Computed values

Within PBEsol (partly with r2SCAN force constants) + T-matrix and Boltzmann transport, Cd on C's site in 3C-SiC (F-43m) (charge +1, 3 unpaired electrons, no free-carrier scattering, 1e20 defects/cm³) (remark: the same calculation in r2SCAN missed its lab check on dopants that give free carriers; the defect's scattering is probably a little low; leaves out scattering by the defect's spin or reorientation; may not be converged in the phonon mesh; from a small supercell, whose images affect the defect strongly) is found to have a lattice thermal conductivity reduction at room temperature of 66 % and an added lattice thermal resistivity Δ(1/κL) at room temperature of 4.0 m K/kW.
A surface Ru atom (bonded to O and 9 Ru, and to 2 C and Cr of the adsorbate; 0.9 Å below the adsorbate-free surface's top heavy atom) beside reacted Cr(CO)6 (split into C5CrO5 (on Ru) and CO (on Ru)) on Ru(0001)-(2×2) with 0.25 ML of O in hcp sites (surface coverage 0.99 nm⁻²) was studied in RPBE ΔSCF on r2SCAN+rVV10 geometries (remark: its lab check passed, but had no case like this; other products may be lower), where its binding energy of the Ru 3d5/2 photoemission line (zero at the Fermi level, calibrated using one measured line) equals 280.17 eV and its ΔEB(Ru 3d5/2) relative to the substrate line equals 0.18 eV.
75 cation% Zr-substituted m-phase HfO2 (P21/c) with sequential dopant filling of contiguous cation layers stacked along the a direction of the polar phase (Zr24Hf8O64 supercell, cell shape and volume relaxed to zero stress) was studied in PBEsol, where its pseudocubic short-axis length equals 5.119 Å, its intermediate pseudocubic lattice parameter equals 5.202 Å and its longest pseudocubic lattice parameter equals 5.289 Å.
Within r2SCAN+rVV10, Ir_W in free-standing monolayer 2H-WSe2 (remark: a lower bound, as the guest's own compounds aren't counted; not checked against measurements) is found to have a defect formation energy in the neutral charge state, W-rich limit, bulk fcc Ir as the Ir reservoir of 3.27 eV and a defect formation energy in the neutral charge state, Se-rich limit, bulk fcc Ir as the Ir reservoir of 1.64 eV.
Within r2SCAN-D4//ωB97X-D3(BJ), the gas-phase ion-pair formation e⁻ + GeMe2(NH2)2 → GeMe2(NH2)⁺ + NH2⁻ + e⁻ (remark: not checked against measurements) is found to have a 0 K thermochemical limit for the reaction of 8.97 eV.
gaseous Ag(acnac) (acnac: 4-methylamino-3-penten-2-onato) was studied in ωB97M-V//PBE0-D3(BJ), where its spin multiplicity 2S+1 of the electronic ground state equals 1.
Within LAK on r2SCAN geometries, a Ga atom (bonded to 6 O at 1.82 to 2.32 Å) in amorphous Ga2O3 (quenched, defect-free, sample ID 1) (remark: such values missed their lab check; a learned potential made the glass) is found to have a C_Q (e²qQ/h) of ⁷¹Ga of -24.8 MHz.
Within ωB97M-V//ωB97X-D3(BJ), the gas-phase dissociative ionization e⁻ + HfCl3(NH3) → HfCl3⁺ + NH3 + 2 e⁻ (remark: not checked against measurements) is found to have a 0 K thermochemical limit for the reaction of 8.80 eV.
Si at the Σ9 (221)[1-10] symmetric tilt grain boundary in fcc Cu (substituting for Cu, 2.61 solute atoms per nm²) was studied in r2SCAN + Landauer transport (remark: this method missed its lab check on pure metals' clean boundaries; may not be converged), where its impurity-induced excess boundary resistance (resistance × area) equals 0.042 fΩ m², its specific resistance equals 0.292 fΩ m², its electron reflection coefficient R (mean) equals 24.9 % and its Landauer conductance divided by cross-sectional area equals 0.8550 ×10¹⁵ S/m².
Within r2SCAN, a threefold-coordinated As with a dangling bond (bonded to one Al, one Ga and one In) near the interface of Al2O3 on As-terminated (001) In0.5Ga0.5As (1.1 Å into the In0.5Ga0.5As from interface 1, the upper As-terminated (001) face of In0.5Ga0.5As against Al2O3, total charge 0, reaction: As-H → bare As + H in a nearby bond) (remark: one path at one site in one model; the bonds that change differ from those named; not checked against measurements) is found to have an Ea,fwd of 1.24 eV, a back-reaction barrier, Eb,rev of 0.43 eV and a reaction energy (negative = exothermic) of 0.81 eV.
an extra Cu atom in organosilicate glass (SiCOH) with CH2 as a quarter of its bridges (q = +1, mean over supercells) was studied in r2SCAN (remark: the glass is a bond-switching model), where its Bader charge of Cu at the highest-energy point of the migration path equals 0.74 e, its total spin moment at the transition state (TS) of the hop equals 0 Bohr magnetons, its nearest-neighbor distance of Cu at the transition state of migration equals 1.99 Å and its distortion energy of the amorphous matrix at the saddle point for migration equals 0.59 eV.
Within scalar-relativistic LDA, an isolated pair of neutral Ca and Au atoms (lowest electronic state found, relative to the separate atoms) (remark: not checked against measurements) is found to have an interatomic potential energy U(r) at r = 1.3 Å of 39.24 eV, an interatomic potential energy U(r) at r = 1.4 Å of 24.68 eV, an interatomic potential energy U(r) at r = 1.5 Å of 15.28 eV, an interatomic potential energy U(r) at r = 1.6 Å of 8.933 eV, an interatomic potential energy U(r) at r = 1.8 Å of 1.924 eV and an interatomic potential energy U(r) at r = 2 Å of -1.244 eV.
Within scalar-relativistic MP2, an isolated pair of neutral C and Ta atoms (lowest electronic state found, head-on collision, by centre-of-mass energy) (remark: not checked against measurements; lacks spin-orbit coupling, which matters here) is found to have a r_min(E = 1 eV) of 1.319 Å, a r_min(E = 3 eV) of 1.281 Å, a r_min(E = 10 eV) of 1.187 Å, a r_min(E = 30 eV) of 1.040 Å and a r_min(E = 100 eV) of 0.832 Å.
single Fe atom on suspended h-BN monolayer with a tetravacancy centred on one N whose 6 edge atoms are substituted by O was studied in RPBE on r2SCAN+rVV10 geometries (remark: the same calculation in r2SCAN+rVV10 missed its lab check), where its binding energy at the most stable site, relative to the free atom (positive = bound) equals -0.03 eV, its energy at the penetration transition state, referenced to the free atom equals 0.91 eV, its ΔE_min (ref. adatom on pristine sheet) equals -0.11 eV and its ETS for penetration vs. adatom on the pristine sheet equals 0.76 eV.
Within r2SCAN, wurtzite GaN containing 8.33 at.% lutetium relative to total cations ((0001) film, εxx = εyy = +2%, single SQS cell (Ga44Lu4N48)) (remark: not checked against measurements) is found to have an electromechanical coupling coefficient k_t² of 5.2 %.
Within B2GP-PLYP-D3(BJ)//ωB97X-D3(BJ), the gas-phase dissociation InH3(NMe3) → InH2(NMe3) + H (remark: not checked against measurements) is found to have a BDE at 0 K of 3.11 eV.
the appearance of H⁺ from gaseous AlH3 under electron impact (co-products: AlH2 + 2 e⁻) was studied in ωB97M-V//ωB97X-D3(BJ) (remark: not checked against measurements), where its 0 K thermochemical limit for the reaction equals 17.09 eV.
Within r2SCAN, the Σ39 (752)[-111] symmetric tilt grain boundary in bcc Mo (remark: not checked against measurements) is found to have a work of separation of 4.35 J/m².
Within r2SCAN+rVV10, one He atom in organosilicate glass (SiCOH) with CH3/Si = 1 (Si22C22O33H66 model) (at one supercell's bottleneck, with a closest He–H contact of 2.29 Å and its centre 1.64 Å from the nearest atom of the empty host) (remark: the glass is a bond-switching model; the top is approximate, as no saddle converged) is found to have a hop length d over the migration barrier of 1.6 Å, a largest net atomic displacement in the glass network on barrier crossing of 1.2 Å, an ETS − E(shallower site) for that single hop at coarser settings of 0.01 eV and an activation energy for that single hop out of the deeper well (coarser computational settings) of 0.03 eV.
Within rev-vdW-DF2, a vacancy of S beside a vacancy of S across the layer in free-standing monolayer GeS (puckered) (remark: depends on the cell's size; not checked against measurements) is found to have a pairing energy for neutral pair from neutral constituents (isolated defects minus complex) of 0.47 eV.
the reaction Al(N(CH3)2)2(acac)* → Al(N(CH3)2)2* + acac* on Al/Rh-terminated RhAl(110) (acac: acetylacetonate) was studied in harmonic transition-state theory on optB88-vdW//rev-vdW-DF2 (remark: the same calculation in rev-vdW-DF2 missed its lab check on barriers; the saddle has no imaginary mode on a rigid slab; the barrier may be too low, as DFT didn't follow the whole path; a much lower path may exist), where its decadic logarithm of the forward rate coefficient in s⁻¹ at 200 °C equals 0.1, its decadic logarithm of the forward rate coefficient in s⁻¹ at 300 °C equals 2.7, its decadic logarithm of the forward rate coefficient in s⁻¹ at 400 °C equals 4.5, its log10 of the backward rate constant in site⁻¹ s⁻¹ at 300 °C and unit coverages equals 5.1 and its log10 of the probability of reaction per surface impingement from the gas at 300 °C equals -0.2.
The etch step (*Ge)(*GeCl)(*Si)SiCl + HCl(g) → (*Ge)(*Si)SiCl2 + *GeHCl (HCl breaking the Si-Ge dimer bond) on Si0.5Ge0.5(100)-(2×1), with one Cl on each dimer atom (1.22 nm² cell) was studied in transition-state theory on rev-vdW-DF2//r2SCAN+rVV10 (remark: r2SCAN+rVV10 missed its lab check on barriers; one random arrangement of the alloy), where its log10 of the reaction rate per free site (s⁻¹) from the gas at 1 Torr and 25 °C equals -20.6, its log10 of the reaction rate per free site (s⁻¹) from the gas at 1 Torr and 250 °C equals -10.5, its log10 of the reaction rate per free site (s⁻¹) from the gas at 1 Torr and 600 °C equals -5.0 and its common logarithm of the elementary-step rate constant in s⁻¹ at 25 °C, referenced to the adsorbed state equals -13.7.
A C atom (in C6H18HfN3; bonded to 3 H and N; one of 6 alike) of the adsorbed product of the step N-H* + Hf(NMe2)4 → N-Hf(NMe2)3* + HNMe2 on aminated monoclinic HfO2(001), with 3.8 bridging NH2 and 3.8 bridging OH per nm² (coverage 0.95 per nm²) was studied in PBEsol ΔSCF on r2SCAN+rVV10 geometries (remark: its lab check passed, but had no case like this; the surface is metastable, as it has a lower form; the product may have lower forms), where its binding energy Eb of the carbon 1s level with respect to the vacuum level of the surface without adsorbates (calibrated to one measured line) equals 289.69 eV.
Within ωB97M-V/SMD//B3LYP-D4, the aqueous etch step in which H2O cleaves the Si-Si bond of SiH(GeH3)2-SiH3 (cluster model of SiGe) (microsolvated by 3 additional waters, in pure water, direct adduct-free channel) (remark: this method missed its lab check) is found to have an electronic complexation energy (reactant complex minus separated reactants) of -23.3 kJ/mol, an electronic energy of the first transition state relative to the separated reactants (Si-O forms, Si-Si breaks and H transfer) of 107.2 kJ/mol, an electronic energy of the reaction intermediate (bond broken, new group bound to the centre) relative to the isolated reactants of 91.4 kJ/mol, a second-step (3 H transfers) transition-state electronic energy relative to the reactants at infinite separation of 95.5 kJ/mol and an electronic energy change from the isolated reactants to the product complex of -75.4 kJ/mol.